First-principles data

Compound & Space group & Case & Theory & Remark & Result \\
\hline
Au$_2$BaSiSe$_4$ & I222 & - & LAK & - & heat of formation -0.89 eV/atom \\
Cd$_8$Pt & I4/mmm & - & DFT (PBEsol) & - & near-Fermi-level density of states (DOS, window half-width ≈ 0.2 eV) 0.337 states/eV per atom \\
SnCaSrO$_4$ & Cmcm & - & DD-RSH-CAM & - & computed minimum direct band gap 5.868 eV \\
Cr$_2$V$_5$Ti & I4/mmm & - & DFT (PBEsol) & doubtful & polycrystalline shear modulus in the Voigt-Reuss-Hill approximation 37.32 GPa; Poisson's ratio (Hill) 0.412 \\
MoNbCN & P3m1 & - & PET-OMat-S (machine-learned potential) & without LO-TO splitting & highest-frequency Γ mode without LO–TO splitting 674 cm⁻¹ \\
Pd$_3$MnZr$_4$ & P4/mmm & - & HISS & - & near-Fermi-level density of states (DOS, window half-width ≈ 0.2 eV) 0.614 states/eV per atom \\
Al$_2$Pt$_4$MnV & P4mm & - & PET-OMat-S (machine-learned potential) & - & elastic stiffness constant C$_{44}$ 77.06 GPa; highest Γ-point phonon frequency of the simulation cell 317.0 cm⁻¹; Poisson's ratio (Hill) 0.321; speed of sound (longitudinal, polycrystalline) 4.606 km s⁻¹; speed of sound (shear waves, polycrystal) 2.363 km s⁻¹; Θ$_D$ (elastic) 321.7 K \\
UBC & Cmcm & (001) in-plane biaxial strain of +0.8% & DFT (PBEsol) & - & computed band gap E$_g$ 0.00 eV \\
SnTi$_3$ & Pm-3m & (001) in-plane biaxial strain of -1.6% & WC & doubtful: the average over energy may be far from the value at the Fermi level itself, and can even change the other way & near-Fermi-level density of states (DOS, window half-width ≈ 0.2 eV) 1.443 states/eV per atom \\
In$_5$AgLa & P4/mmm & - & SevenNet-0 (machine-learned potential) & - & bulk modulus K 45 GPa \\
In$_6$TeSe$_2$S$_3$ & P3m1 & - & r²SCAN+D3(BJ) & - & volume per atom 28.9 Å³/atom \\
Sc3ZnN & Cmcm & - & r2SCAN meta-GGA & - & volume per atom 17.0 Å³/atom \\
InPt$_2$Y$_2$ & P4/mbm & - & HSE06 hybrid DFT & - & bulk modulus K 103 GPa \\
GaRu$_2$Ti & Fm-3m & fixed TiCo$_2$Ga cell & HSE06 hybrid DFT & - & computed band gap E$_g$ 0.00 eV \\
Zr$_6$CSb & R-3 & - & DFT (PBEsol) & - & heat of formation -0.44 eV/atom \\
PtCoFe & P6$_3$/mmc & 1.5 GPa & mBEEF & - & near-Fermi-level density of states (DOS, window half-width ≈ 0.2 eV) 0.291 states/eV per atom; spin polarisation of the electronic states near the Fermi level -3.77 %; largest on-site spin moment 3.054 Bohr magnetons \\